crystal; symmetry; case; theory; remark; CBM effective mass [m₀]
In2Se5; C2/m, no. 12; -; MS-PBEl; -; 0.22
IrPTe; Pmn21, no. 31; -; r2SCAN meta-GGA; -; 0.46
TlTaF6; Fm-3m, no. 225; -; DFT (PBEsol); -; 2.99
Sr2MoW3S12; C2; -; r2SCAN meta-GGA; -; 0.58
BaSrCuSi2O7; P21, no. 4; -; DFT (PBEsol); doubtful; 1.48
Bi4Sb2SeTe8; Cm, no. 8; -; BEEF-vdW; -; 0.12
TaCl3Br; C2/m, no. 12; -; r²SCAN+D3(BJ); -; 2.16
MgCd2STe2; Cm, no. 8; -; r2SCAN meta-GGA; -; 0.16
rhenium ditelluride; P-1, no. 2; ultrathin sheet, 2 layers thick; HSE06+D3; -; 0.99
CsNa2H3; Immm; -; HSE06 hybrid DFT; doubtful; 0.50
Mg2AlGa3S4Se4; P1, no. 1; -; mBJ; -; 0.34
KNa2P; Fm-3m, no. 225; -; r2SCAN meta-GGA; -; 0.17
Sr5PbTe6; P-31m; -; mBJ; -; 0.95
MgI2; P3m1; sheet, 2 layers; HSEsol; -; 0.38
Ca4Pb6As6O24BrCl; P-3; -; DFT-LDA; -; 1.01
Sr2PbZr3F18; Immm, no. 71; -; r2SCAN meta-GGA; doubtful: two programs disagree under PBEsol; 3.66